First-principles data

We ran DFT-r2SCAN on VPt in P21/m (on the lattice of VNi) and found that its average nearest-neighbour interatomic distance is 2.479 Å and its average distance from the Pt site to its 12 nearest neighbors is 2.551 Å.

When CrMo2Fe6Si3 in Immm, #71 is calculated with DFT-PBEsol, the E_form is -0.3 eV/atom.

We ran LDA+SOC on Nb3W2Al in P4/mmm, #123 (keeping the V3W2Al lattice) and found that its N(E) within ~0.2 eV of E_F is 0.600 states/eV per atom.

When Nb2CP2 in C2/m, #12 is calculated with vdW-DF-cx, the E_form is -0.6 eV/atom.

When CaNi4O8 in R-3m is calculated with PBEsol+DMFT, the largest persistent d-electron local moment in the paramagnet is 1.771 Bohr magnetons and the maximum short-time (τ = 0) d-shell moment is 1.838 Bohr magnetons.

We ran DFT-PBEsol on ScHfTi2N4 in P2/m, #10 and found that its bulk resistivity at room temperature is 16 μΩ-cm.

When HfRh4Zn2Al in P4/mmm, #123 is calculated with PET-MAD-S 1.6 (machine-learned potential), the E_form is -0.9 eV/atom.

We ran HISS on Mo2Ru3Ni in P-6m2, #187 (+2.25% shear, axes [11-20] and [1-100]) (remark: doubtful) and found that its shear component of the stress tensor is 2.688 GPa.

When ordered Mg0.75Hg0.25S in Cmmm, #65 is calculated with SCAN, the theoretical energy band gap is 0.5 eV.

When Ba2BN2Br in R-3m, #166 is calculated with SG4, the atomic volume is 25 Å³/atom.

We ran vdW-DF2 on ordered TiSi0.5Ge0.5 in P2/m, #10 (remark: doubtful) and found that its average band velocity magnitude at E_F is 3.004 10⁵ m/s.

When BaSrPdMg in R3m, #160 is calculated with DFT-PBEsol, the stiffness matrix element C33 is 21.52 GPa, the stiffness matrix element C44 is 7.16 GPa, the direction-averaged ω_p is 2.672 eV, the ω_p (basal plane) is 2.740 eV, the free-carrier plasma energy in the c direction is 2.531 eV and the direction-averaged resistivity scaling figure of merit (ρ_0λ) is 30.63 10⁻¹⁶ Ω m².